| Formula | Symmetry | Theory | Remark | Energy of mixing from In2SeS and In2TeS in the P3m1 structure [meV/atom] |
|---|---|---|---|---|
| In₄TeSeS₂ | P3m1, No. 156 | WC | doubtful: it includes the strain energy of another functional's geometry | 5.011 |